1. interstitial O near the interface of amorphous HfO2 on amorphous In2O3, 1.4 Å into the amorphous In2O3 from interface 1, bonded to 2 In + 1 O at charge +2, bonded to 4 In at charge -2: HSE06 (remark: one site in one model; the glass itself may hold the carrier; includes a wider rearrangement of the stack; the defect moves or rebonds away from this site; not converged with the cell's size; its depth differs with its charge; this method missed its lab check) +2/0 trap level above the valence band edge of amorphous In2O3 1.31 eV, trap depth below the conduction band of amorphous In2O3, +2/0 transition 0.73 eV, +2/0 trap level above the valence band edge of amorphous HfO2 1.58 eV, trap depth below the conduction band of amorphous HfO2, +2/0 transition 3.97 eV